{"compound": "indium gallium aluminum phosphide (In3GaAl2P6)", "space_group": "No. 6", "system": "neutral phosphorus on the aluminum site (PAl) (site 1 of 2), 24-atom cell", "method": "r2SCAN meta-GGA", "mean outward shift of the defect site's first shell of neighbours [Å]": 0.017, "largest shift of a host atom [Å]": 0.141}